Computed values

At the r²SCAN+SOC level, mobile electrons in strontium oxide SrO3 in Aea2, #41 shows a highest power factor normalised by the relaxation time at 300 K of 4.8 ×10¹⁰ W/(m K² s), a highest power factor normalised by the relaxation time at 600 K of 15 ×10¹⁰ W/(m K² s) and a highest power factor normalised by the relaxation time at 900 K of 30 ×10¹⁰ W/(m K² s).
At the r²SCAN+SOC level, mobile electrons in silver aluminum selenide in P4_2/m, #84 shows a highest power factor normalised by the relaxation time at 300 K of 9.4 ×10¹⁰ W/(m K² s), a highest power factor normalised by the relaxation time at 600 K of 28 ×10¹⁰ W/(m K² s) and a highest power factor normalised by the relaxation time at 900 K of 50 ×10¹⁰ W/(m K² s).